ordered Sn0.5Ge0.5P (No. 122) by PBEsol -> average DOS within approximately ±0.2 eV of the Fermi level 0.288 states/eV per atom
Hf4N (No. 221) by PBEsol+SOC -> average DOS within approximately ±0.2 eV of the Fermi level 0.867 states/eV per atom
Ir5In (P-62m), on the lattice of Pt5In by HSE06 -> average DOS within approximately ±0.2 eV of the Fermi level 0.570 states/eV per atom
Hf2PdSi2 (No. 71) by r²SCAN+rVV10 -> average DOS within approximately ±0.2 eV of the Fermi level 0.488 states/eV per atom